When interstitial O near the a-Al₂O₃/a-InGaZn₄O₇ interface (1.4 Å into the amorphous Al2O3 from interface 2, bonded to 2 Al + 1 In at charge +1, bonded to 2 Al + 1 In at charge -2) is calculated with HSE06 (remark: one site in one model; a metastable level; the glass itself may hold the carrier; the defect moves or rebonds away from this site; its depth differs with its charge; this method missed its lab check), the Fermi level above the amorphous InGaZn₄O₇ VBM at which charge states 0 and -1 have equal formation energy is 1.83 eV, the EC − Et (0/-1, a-InGaZn₄O₇) is 0.64 eV, the Fermi level above the amorphous Al₂O₃ VBM at which charge states 0 and -1 have equal formation energy is 1.85 eV and the EC − Et (0/-1, a-Al₂O₃) is 3.58 eV.